Computed values

## strontium zirconium trioxide (SrZrO₃) (space group Pm3̄m), on the lattice of SrTiO3
PBE results
remark: without LO-TO splitting
top optical phonon: 760 cm⁻¹

## Pb₂CdSn₃Te₆ (space group P4/mmm)
PBE results
remark: without LO-TO splitting
top optical phonon: 121 cm⁻¹

## Ga₃Zn (space group Pm3̄m)
SevenNet-l3i5 (machine-learned potential) results
remark: without LO-TO splitting
top optical phonon: 114 cm⁻¹

## NbRuCo₂ (space group P4/mmm)
PET-OMat-S (machine-learned potential) results
remark: without LO-TO splitting
top optical phonon: 230 cm⁻¹